Task: estimate the r2SCAN+U result for the (010) surface of BiCa₂CrO₆ (space group Cmc2₁) (on: anion).
Answer: E_ads(CH₃) on an anion 0.41 eV

Task: estimate the r²SCAN result for the (201̄) surface of calcium metavanadate (CaV₂O₆) (space group C2/m) (on: anion).
Answer: E_ads(CH₃) on an anion 0.93 eV

Task: estimate the r²SCAN result for the (100) surface of stetindite (cerium(IV) silicate) (on: anion).
Answer: E_ads(CH₃) on an anion 0.06 eV

Q: What does r2SCAN+U give for the (0001) surface of Ge₂KO₉V₃ (space group P6₃/mmc) (on: anion)?
A: The E_ads(CH₃) on an anion is 0.07 eV.